Computed values

formula  system  functional  remark  NQCC C_Q for ²H [MHz]  quadrupolar asymmetry
low-density amorphous InGaZnO₄ (5.53 g/cm³)  H atom (of a hydroxyl; nearest O at 0.964 and 2.44 Å; its O has Ga at 2.12 Å (which has 5 O), In at 2.23 Å (6 O), In at 2.27 Å (5 O)) at interstitial H (charge +1; as a hydroxyl; nearest metals In at 2.6 Å, Ga at 2.6 Å, In at 3.0 Å, Ga at 3.0 Å and Zn at 3.5 Å)  HSE06 on r²SCAN geometries  such values missed their lab check, which had only other elements; a learned potential made the glass; includes a lasting rearrangement of the glass  0.310  0.03